DFT results

Calculations on I4Rb2Se (space group I4/mmm) with r2SCAN+rVV10 shifted to the HSE06 gap yield a refractive index n (λ → ∞) of 2.18, an electronic contribution to the dielectric constant of 4.77, a real part of the complex refractive index at 589 nm of 2.43, a long-wavelength birefringence of 0.670, a refractive-index anisotropy at 589 nm of 0.953 and a direct absorption onset at α = 1 μm⁻¹ of 2.92 eV.
Calculations on Cd3In2Se6 (space group R3) with r2SCAN+rVV10 yield a mean Bader atomic volume of cadmium of 21.8 Å3, a mean Bader atomic volume of indium of 21.3 Å3 and a mean Bader atomic volume of selenium of 34.8 Å3.